Within HSE06, interstitial C near the interface of Si4O5N2 on Si(001) (0.7 Å into the Si from interface 2, bonded to 1 H + 3 Si at charge +2, bonded to 3 Si at charge -2) (remark: one site in one model; one charge is only metastable; includes a wider rearrangement of the stack; its rebonding leaves an atom further out short of a bond; this method missed its lab check) is found to have a (0/-1) charge transition level above the Si VBM of 1.28 eV, a thermodynamic transition level (0/-1), energy below the conduction band minimum of Si of -0.15 eV, a 0/-1 trap level above the valence band edge of amorphous Si4O5N2 of 3.49 eV and a thermodynamic transition level (0/-1), energy below the conduction band minimum of amorphous Si4O5N2 of 2.51 eV.
an extra Ir atom in amorphous Ta3N5 (mean over cells' lowest sites) was studied in PBEsol on r2SCAN geometries (remark: not checked against measurements; a learned potential made the glass), where its transition level (3+/+) above Ev equals 0.79 eV.
Within LAK on r2SCAN geometries, an O atom (bonded to 1 In and 3 Zn; 3.59 Å from the defect) at an O vacancy holding one H (charge -1; as H on metal; the missing O was bonded to 2 In and 2 Zn; nearest metals Zn at 1.8 Å, Zn at 2.0 Å, In at 2.3 Å, In at 2.7 Å and Zn at 3.4 Å) in amorphous In-Zn oxide (In:Zn = 1:5) (remark: such values missed their lab check; a learned potential made the glass; it may ionize in a larger cell; metals trap two of the electrons, and in HSE06 such forms are almost never as stable as charge +1) is found to have a NQCC C_Q for ¹⁷O of 2.66 MHz.
Within rev-vdW-DF2, the band of the antisymmetric C-H stretch of CH2 bonded to C and Zn (one mode per cell) at the reacting site after the step O-SiMe3* + ZnEt2 → O-ZnEt* + SiMe3Et (earlier: SiMe3(NMe2) binds at O-H and loses NMe2 as HNMe2) on α-cristobalite SiO2(101) surface with 4.9 single silanol groups per nm² (1.6 nm² supercell) (remark: such values missed their lab check in r2SCAN+rVV10; the product may have lower forms) is found to have an ω_harm of 2957 cm-1.
Within r2SCAN, substitutional Bi on the Si site in WSi2 in No. 139 (remark: not checked against measurements; may not be converged with the cell's size) is found to have a solution energy of Bi relative to bulk Bi and bulk Si of 4.71 eV.
The reaction Si-H* + Ti(OMe)4 → Si-Ti(OMe)3* + MeOH (ligand exchange on a hydrogen-ended surface) on H-terminated Si(100)-(2×1) with one H per dimer atom (1.18 nm² surface cell) was studied in HSE06-D3(BJ)//r2SCAN+rVV10 (remark: not checked against measurements), where its activation energy from the adsorbed state equals 1.12 eV, its TS energy relative to isolated reactants equals 0.49 eV, its backward activation energy from the adsorbed product complex equals 0.70 eV and its overall barrier height including desorption, max(Ej − Ei) over all states i and later states j equals 1.12 eV.
Within LC-ωPBE-D3(BJ)/SMD//B3LYP-D4, the aqueous cleavage of the Si-N bond of Si(NH2)2-NH in the ring Si(NH2)2NH(SiH2NH)3 (a cluster model of silicon nitride) by HF2⁻ (3 further explicit waters, etchant at 1 mol/L, associative path) (remark: this method missed its lab check; the change with temperature is unreliable; probably overstates the barrier, as another protonated group would leave first; ωB97M-V's Si-N barriers are far below those from measured etch rates) is found to have a log₁₀(k_TST/s⁻¹) per bond (80 °C, [etchant] = 1 M) of 4.0.
the aqueous cleavage of the Si-Br bond of Si(SiH3)3-Br (a cluster model of silicon after a halogen's etch) by acid hydrolysis with H3O⁺ (no further explicit waters, etchant at 1 mol/L, direct path with no adduct) was studied in ωB97M-V/SMD//B3LYP-D4 (remark: this method missed its lab check; the change with temperature is unreliable; with so few waters the barrier may be far off), where its Gibbs free energy of activation ΔG‡ at 80 °C for the greatest climb from the reactants or any previously reached minimum equals 206.1 kJ mol⁻¹, its log₁₀(k_TST/s⁻¹) per bond (80 °C, [etchant] = 1 M) equals -17.6, its Gibbs free energy of activation ΔG‡ at 160 °C for the greatest climb from the reactants or any previously reached minimum equals 216.6 kJ mol⁻¹ and its log₁₀(k_TST/s⁻¹) per bond (160 °C, [etchant] = 1 M) equals -13.2.
Within LAK with a full core hole on r2SCAN geometries, the mean spectrum of 8 random O atoms in a-InZnO (In:Zn = 5:1) (pristine, quenched model 1, 1 eV broadening, energies calibrated against the measured ZnO peak) (remark: such values missed their lab check; a learned potential made the glass) is found to have an oxygen K-edge photoabsorption onset (defined by σ reaching 0.25 Mb) of 531.37 eV, a center of gravity of the O K-edge absorption from 528 to 548 eV of 538.21 eV, an O K-edge XANES peak energy (peak 1 of 2) of 533.1 eV and a hν at the 2nd of 2 O K-edge absorption maxima of 537.2 eV.
An O atom (bonded to 4 In; 3.26 Å from the defect) at an O vacancy (charge 0; the missing O was bonded to 4 In; nearest metals In at 1.5 Å, In at 2.2 Å, In at 2.2 Å, In at 2.5 Å and In at 3.7 Å) in amorphous In-Ga oxide (In:Ga = 3:1) was studied in LAK on r2SCAN geometries (remark: such values missed their lab check; a learned potential made the glass; the sign means little, as η is near 1), where its NQCC C_Q for ¹⁷O equals -1.67 MHz.
Within r2SCAN+rVV10, a Nb monomer on bare TaC(100) (remark: this method missed its lab check on barriers) is found to have a lowest hopping diffusion barrier of 0.291 eV.
Substitutional Al on the Ga site paired with substitutional Li on the Ga site in GaN (charge 0, spin 1, about C1 symmetry, nucleus: N with 3 Ga at 1.89 to 1.91 Å and 1 Li at 1.92 Å, 3.4 Å from the atom with the most spin) was studied in PBEsol on HSE06 geometries, where its isotropic hyperfine parameter A_iso of ¹⁴N equals 2.33 MHz, its axial part b of the ¹⁴N hyperfine interaction (A∥ = a_iso + 2b) equals 2.24 MHz, its ¹⁴N quadrupole coupling constant e²qQ/h equals -1.55 MHz and its N↑ − N↓ in the atom's Voronoi cell equals 0.111 electrons.
Substitutional Se on the O site in B-Nb2O5 (site 8f (2 × Nb, mean bond length 1.94 Å)) was studied in HSE06 (remark: the host's gap is unsure), where its transition level (4+/2+) above Ev equals 2.80 eV, its transition level (4+/2+) below Ec equals 1.29 eV, its transition level (2+/0) above Ev equals 2.82 eV and its transition level (2+/0) below Ec equals 1.26 eV.
An O atom (bonded to 2 In and 2 Ga; 3.41 Å from the defect) at an O vacancy (charge +2; the missing O was bonded to 1 In and 2 Ga; nearest metals Ga at 2.1 Å, Ga at 2.4 Å, Ga at 2.8 Å, In at 3.2 Å and Ga at 3.4 Å) in a-InGaO (In:Ga = 1:2) was studied in r2SCAN (remark: such values missed their lab check; a learned potential made the glass; includes a lasting rearrangement of the glass), where its NQCC C_Q for ¹⁷O equals -3.29 MHz and its asymmetry parameter η of the electric field gradient tensor equals 0.58.
Within harmonic transition-state theory on rev-vdW-DF2, the reaction cyclo[C(CH3)CH2CH2CHCH]* → MeCpH* + H* on Si-terminated ZrSi2(021) (axes c < a < b) (MeCpH: 1-methylcyclopentadiene) (remark: this method missed its lab check on barriers) is found to have a log10 of the forward rate constant in s⁻¹ at 200 °C of 2.5, a log10 of the forward rate constant in s⁻¹ at 300 °C of 4.3, a log10 of the forward rate constant in s⁻¹ at 400 °C of 5.6 and a common logarithm of the rate constant of the back reaction in s⁻¹ per site, at 300 °C and unit coverages of 2.9.
Random substitution of ruthenium by manganese in Ru in No. 194 (12.0 per 100 host sites, ferromagnetic initial configuration) was studied in PBEsol, where its density equals 12.3 g cm⁻³ and its volumetric strain with respect to the ideal crystal with an equal number of sites (error bar of at least 0.5 percentage points) equals -2.5 %.
Within LC-ωPBE-D3(BJ)/SMD//B3LYP-D4, the titanium silicate model compound SiF3-OTi(OH)3 undergoing neutral Si–O hydrolysis in aqueous medium (model with 3 extra explicit waters, reacting associatively in pure water) (remark: this method missed its lab check; the vibrations don't confirm a saddle; the metal has fewer neighbors than in many solids, so may react far more easily than its film; the metal may hold too few waters; forms with a further bridge, which can be much lower, were left out) is found to have a Gibbs free energy of activation ΔG‡ at 25 °C for the greatest climb from the reactants or any previously reached minimum of 56.5 kJ mol⁻¹ and a base-10 logarithm of the per-bond Eyring rate (s⁻¹) in neat water at 25 °C of 2.9.
polar orthorhombic (Pca21) Hf0.5Zr0.5O2 with N on 3.12% of the anion sites and compensating vacancies on 1.56% of the O sites ((111) film at +2% biaxial strain, one quasi-random Hf16Zr16O61N2 cell) was studied in r2SCAN (remark: not checked against measurements), where its a-axis lattice parameter equals 5.319 Å, its cell parameter b equals 5.096 Å and its c-axis length equals 5.123 Å.
Within binary-encounter-Bethe (BEB) theory on G0W0 levels//ωB97X-D3(BJ), gaseous Pt(CO)2(SMe2) (name: dicarbonyl(dimethyl sulfide)platinum) (remark: not checked against measurements) is found to have an electron-impact total ionization cross section (TICS) at 70 eV of 23.9 Å², an electron-impact total ionization cross section (TICS) at 100 eV of 23.3 Å², an electron-impact total ionization cross section (TICS) at 200 eV of 18.8 Å², an electron-impact total ionization cross section (TICS) at 500 eV of 11.2 Å² and an electron-impact total ionization cross section (TICS) at 1000 eV of 6.81 Å².
The etch step *NH + HI(g) → I (held as an anion, near the surface but with no covalent bond to it) + *NH-H (HI splitting its H-I bond) on AlN(10-10) facet whose top Al atoms each carry one NH2 and whose top N atoms each carry one H (0.93 nm² supercell) was studied in HSE06-D3(BJ)//r2SCAN+rVV10 (remark: not checked against measurements; other bonds change too), where its energy of the product state with respect to the non-interacting reactants equals -1.89 eV.
Within r2SCAN ΔSCF on r2SCAN+rVV10 geometries, a C atom (bonded to H, 2 C and Ru; C-C 1.44 to 1.49 Å, C-Ru 2.22 Å; one of 2 alike) of intact adsorbed Ru(EtCp)2 on bare Ge(100), with buckled dimers (p(2×2)) (coverage 0.78 per nm²) (remark: not checked against measurements; partly dissociated, with a bond stretched by over 18%) is found to have a core-level C 1s binding-energy shift (relative to C bonded to H, 2 C and Ru in gaseous Ru(EtCp)2, the higher in binding energy of 2 such) of -0.89 eV, an initial-state part of the C 1s shift (relative to C bonded to H, 2 C and Ru in gaseous Ru(EtCp)2, the higher in binding energy of 2 such) of 1.15 eV and a final-state (screening) part of the C 1s shift (relative to C bonded to H, 2 C and Ru in gaseous Ru(EtCp)2, the higher in binding energy of 2 such) of -2.04 eV.
Within PBEsol ΔSCF on r2SCAN+rVV10 geometries, a Si atom (in C3H9Si; bonded to 3 C, and to O of the surface) of reacted SiMe3F (split into C3H9Si (on O) and F (on Hf)) on pristine monoclinic HfO2(-111) (coverage 0.76 × 10¹⁴ cm⁻²) (remark: its lab check passed, but had no case like this; other products may be lower) is found to have a Si 2p3/2 core ionization energy (relative to the vacuum level of the surface with no adsorbate, calibrated using one experimental peak) of 106.04 eV.
Within PBEsol ΔSCF on r2SCAN geometries, substitutional F on the O site paired with substitutional Y on the Zr site in ZrSiO4 in No. 141 (charge 0, atom: O with 1 Si at 1.61 Å, 1 Zr at 2.20 Å and 1 Y at 2.22 Å, 2.2 Å from the defect) (remark: such values missed their lab check) is found to have an O 1s core-electron binding energy shift (ΔCEBE) relative to the pristine lattice of -0.31 eV.
The etch step (*Ge)(*Si)(*SiI)GeI → (*Ge)(*Si)GeI2 + *Si (I moving from its neighbour; once the site has reacted with 1 I2) on bare (100) surface of Si0.5Ge0.5, p(2×2) reconstructed with tilted dimers (1.22 nm² supercell) was studied in HSE06-D3(BJ)//r2SCAN+rVV10 (remark: its k-points omit Γ, so the gap may be too wide; one random arrangement of the alloy), where its theoretical band gap of the thin slab before the reaction step, including surface states equals 1.05 eV, its slab HOMO energy vs. vacuum before the reaction step equals -5.72 eV and its vacuum-aligned LUMO level of the starting slab equals -4.66 eV.